Simulation summary

We ran fully quasi-harmonic phonons in HSE06 (with r2SCAN's k-mesh correction) on Ca2MgMoO6 (P21/c) and found that its average linear thermal expansion coefficient at 300 K (HSE06, full QHA) is 11.0 ppm/°C.
We ran fully quasi-harmonic phonons in HSE06 (with r2SCAN's k-mesh correction) on Hf2Co2SbAs (I-42d, #122) and found that its average linear thermal expansion coefficient at 300 K (HSE06, full QHA) is 7.7 ppm/°C.